Calculated properties

An interstitial F atom adjacent to a substitutional Nb impurity at the Hf site in monoclinic HfO2 (space group P2_1/c, No. 14) (charge -2, spin 1, about C1 symmetry, nucleus: Nb with 7 O at 2.07 to 2.33 Å, part of the defect and with the most spin) was studied in PBEsol on HSE06 geometries (remark: transition-metal guests' couplings missed their lab check; the orbital term is left out, and may be large), where its axial part (A∥ − A_iso)/2 of the niobium-93 hyperfine tensor equals 17.1 MHz.